{"compound": "c-Si", "system": "S_Si–S_Si pair, charge 0, atom: S with 3 Si at 2.30 to 2.31 Å, part of the defect", "method": "HSE06 ΔSCF on r2SCAN geometries", "remark": "such values missed their lab check, which had only other elements; one k-point can split like atoms by about 0.3 eV; less sure, as charge may have moved towards the hole", "S 2p core-level binding energy shift relative to substitutional S on the Si site in charge state 0 [eV]": -0.48}
{"compound": "α-quartz SiO2", "space_group": "P3221", "system": "S on O's site next to interstitial Cu, charge +1, atom: S with 2 Si at 2.12 to 2.13 Å and 1 Cu at 2.13 Å, part of the defect", "method": "HSE06 ΔSCF on r2SCAN geometries", "remark": "such values missed their lab check, which had only other elements", "S 2p core-level binding energy shift relative to substitutional S on the O site in charge state 0 [eV]": 1.65}
{"compound": "monoclinic HfO2", "space_group": "P21/c", "system": "C on O's site next to S on O's site, charge -2, on the O site with 4 Hf at 2.14 to 2.25 Å and the O site with 3 Hf at 2.04 to 2.14 Å, atom: S with 5 Hf at 2.37 to 3.16 Å and 8 O at 2.68 to 3.03 Å, part of the defect", "method": "HSE06 ΔSCF on r2SCAN geometries", "remark": "such values missed their lab check, which had only other elements", "S 2p core-level binding energy shift relative to substitutional S on the O site in charge state 0 [eV]": -0.40}
{"compound": "2H-MoS2", "space_group": "P63/mmc", "system": "Ta on Mo's site, 2H polytype, at the measured lattice, charge -1, atom: S with 2 Mo at 2.41 Å and 1 Ta at 2.44 Å, 2.4 Å from the defect", "method": "HSE06 ΔSCF on r2SCAN geometries", "remark": "such values missed their lab check, which had only other elements", "binding-energy shift of the S 2p photoemission peak from its position in the defect-free material [eV]": -0.65}
{"compound": "2H-WS₂", "space_group": "P6₃/mmc, No. 194", "system": "Va_S–Va_W pair, 2H polytype, at the measured lattice, charge 0, atom: S with 3 W at 2.35 to 2.43 Å, 3.1 Å from the defect", "method": "HSE06 ΔSCF on r2SCAN geometries", "remark": "such values missed their lab check, which had only other elements", "binding-energy shift of the S 2p photoemission peak from its position in the defect-free material [eV]": 0.26}
{"compound": "zincite (ZnO)", "system": "F_O–S_O pair, charge +1, atom: S with 4 Zn at 2.22 to 2.25 Å, part of the defect", "method": "HSE06 ΔSCF on r2SCAN geometries", "remark": "such values missed their lab check, which had only other elements", "S 2p core-level binding energy shift relative to substitutional S on the O site in charge state 0 [eV]": 0.52}